Calculated properties

When the gas-phase reaction InH2(SiMe3) → InH2 + SiMe3 is calculated with a collision-limit estimate on CCSD(T)//PBE0-D3(BJ) (remark: not checked against measurements), the log10 of an upper bound on the high-pressure rate constant in s⁻¹ (200 °C) is -11.7, the log10 of an upper bound on the high-pressure rate constant in s⁻¹ (300 °C) is -6.7 and the log10 of an upper bound on the high-pressure rate constant in s⁻¹ (400 °C) is -3.1.
We ran r²SCAN+rVV10 on rescaled r²SCAN geometries on an interstitial O atom (O_i) in cubic Rh (space group Fm-3m) (P_H2O = P_H2 = 1 bar, solid solution only, compounds not considered) (remark: the same calculation in r2SCAN missed its lab check on heats of solution) and found that its log10 of the solubility in O atoms per host atom (100 °C) is -47.4, its log10 of the solubility in O atoms per host atom (400 °C) is -27.2 and its log10 of the solubility in O atoms per host atom (800 °C) is -17.7.
We ran RPBE//rev-vdW-DF2 on AlF adlayer on the Al/Rh-terminated RhAl(110) surface (in-plane cell area 1.01 nm²) (remark: not checked against measurements; the surface itself rearranges; at best metastable in rev-vdW-DF2) and found that its mean adsorption energy per adsorbate (negative if bound) (13.8 per nm²) is -1.68 eV.
We ran DFT (PBEsol) on the Σ11(441)/(-2-25)[1-10] asymmetric tilt GB in fcc Au (remark: not checked against measurements; a lower structure may exist; the work of separation may be too high; may not be converged; may depend on the cell's size) and found that its work of separation is 1.93 J/m².
When SiH(NMe2)3 adsorbed on bare Si0.5Ge0.5(100), with buckled dimers (p(2×2)) (non-dissociative adsorption, θ = 0.82 nm⁻²) is calculated with r²SCAN+rVV10 (remark: this method missed its lab check; one random arrangement of the alloy), the adsorption energy (negative if bound) is -1.73 eV.
We ran r²SCAN+rVV10 on w-LiI with a 180° domain wall on (31-40) (kinked IDB*, kink spacing 3½ cells, migrating by kink motion, +3% biaxial strain perpendicular to the polar axis) (remark: this method missed its lab check) and found that its expansion across the wall is 6 pm.
When the recoil ejection of N from the surface of bare AlN(10-10) slab (kick 25° from the outward normal at a random open azimuth to the N atom, which has 3 N-Al bonds to the surface and is outermost, 0.93 nm² cell at 0 K) is calculated with r²SCAN+rVV10 on r²SCAN geometries (remark: not checked against measurements), the frozen-atom removal energy (to take neutral N far away with every atom frozen) is 9.05 eV.
We ran HSE06 on r²SCAN geometries on an H atom (of a hydroxyl; nearest O at 0.985 and 1.95 Å; its O has Zn at 2.08 Å (which has 4 O), In at 2.18 Å (5 O), In at 2.35 Å (6 O)) at interstitial H (charge +1; as a hydroxyl; nearest metals In at 2.5 Å, In at 2.7 Å, Zn at 2.7 Å, In at 2.9 Å and In at 3.1 Å) in amorphous InGaZnO_x (In/Ga/Zn molar ratio 10/1/1) (remark: such values missed their lab check, which had only other elements; a learned potential made the glass) and found that its quadrupole coupling C_Q of ²H is 0.241 MHz and its field-gradient asymmetry η is 0.04.